First-principles data

DFT (PBE) gives RuCoSi$_4$ (space group P4/mmm, tetragonal) a lattice parameter a of 3.740 Å, a unit-cell parameter c of 5.964 Å, a volumetric mass density of 5.420 g/cm3 and an average nearest-neighbor distance of 2.336 Å. DFT (PBEsol) gives CrTiN$_2$ (space group P4/mmm, tetragonal) (+2.4% strain applied along the [001] axis) a V/N of 9.1 Å³/atom.